We ran HSE06 on GdGa3O6 (R3) (-2.4% uniaxial strain along [0001]) and found that its theoretical band gap is 4.6 eV.
We ran r2SCAN on PdTl2Cl3Br (Amm2) (under uniaxial strain of -0.8% in the [001] direction) and found that its static dielectric constant is 12.
When the beryllium cadmium zinc sulfide Be2CdZn2S5 (R3m) (in the Be2CdZn2Se5 lattice) is calculated with HSE06, the theoretical smallest direct gap is 2.786 eV.
We ran GFN1-xTB (tight binding) on Si5C (I-4m2) (at 5 GPa) and found that its density of states within about 0.2 eV of the Fermi level is 0.071 states/eV per atom.
In experiments on Cs2O (R-3m), the band gap is 2.0 eV. We ran ωB97X on Cs2O (P42/mnm) and found that its theoretical band gap is 5.1 eV.
We ran r2SCAN on wurtzite CdO (P63mc) and found that its lowest optical phonon at the zone centre (negative if imaginary) is 57.82 cm⁻¹.
When the scandium gallium aluminum nitride ScGaAl2N4 (Pmm2) (+2% (001) biaxial strain) is calculated with PBEsol, the lowest optical phonon at the zone centre (negative if imaginary) is 160.2 cm⁻¹, the mean electronic relative permittivity is 5.708 and the long-wavelength refractive index (mean over directions) is 2.389.
We ran HSE06 on intermetallic NbRh2Al3 (P4/mmm) (+2% (001) biaxial strain) and found that its volume is 15 Å³/atom.
When intermetallic Pt2CdGa (P4/mmm) is calculated with HISS+SOC, the volume is 16 Å³/atom.
We ran SevenNet-0 (machine-learned potential) on intermetallic Mn3FeRh2 (P4/mmm) and found that its formation energy is -0.1 eV/atom.
We ran LDA on intermetallic SrScAu2Ga2 (P-3m1) (in the SrYAu2Ga2 lattice) and found that its density of states within about 0.2 eV of the Fermi level is 0.476 states/eV per atom.
When BiAl2SbO8 (Cmmm) is calculated with r2SCAN+rVV10, the mean electron effective mass is 0.24 m_e.
When CsHF (C2/m) is calculated with SCAN+rVV10 (remark: doubtful), the hole mass (harmonic mean over directions) is 2.272 m_e.
When Y2Pt3RhAl2 (P3m1) is calculated with HSE06, the density of states within about 0.2 eV of the Fermi level is 0.457 states/eV per atom.
When the hafnium zirconium titanium oxide HfZr2TiO8 (Pm) is calculated with LDA, the theoretical band gap is 3.4 eV.
When the barium lead selenide BaPbSe2 (P63/mmc) is calculated with MACE-MPA-0 (machine-learned potential), the elastic constant C44 is 26.73 GPa, the Poisson's ratio (Hill average) is 0.272, the longitudinal speed of sound in a polycrystal is 3.350 km/s, the transverse speed of sound in a polycrystal is 1.876 km/s and the elastic Debye temperature is 192.6 K.